benzotriazole adsorbed on Si(111), with one H on each top Si atom, coverage 0.87 per nm², intact by ωB97M-V//r2SCAN+rVV10 (remark: not checked against measurements) => adsorption energy (negative if bound) -0.51 eV
RuCp2 adsorbed on α-cristobalite SiO2(101) with 4.9 single silanols per nm², coverage 0.61 per nm², intact by RPA+rSE@PBEsol//r2SCAN+rVV10 (remark: not checked against measurements) => adsorption energy (negative if bound) -0.74 eV
ZrCl₄ adsorption complex on OH-covered amorphous HfO₂, with 6.7 OH groups/nm², coverage 0.84 per nm², intact by RPA+rSE@PBEsol//r2SCAN+rVV10 (remark: not checked against measurements; one small patch, and a learned potential made the glass; a bond of the surface opens) => adsorption energy (negative if bound) -2.87 eV
NF₃ bound to hydroxylated α-Al₂O₃(0001), areal density of bridging OH 15.3/nm², coverage 0.73 per nm², intact by RPBE-D3//r2SCAN+rVV10 (remark: not checked against measurements) => adsorption energy (negative if bound) -0.17 eV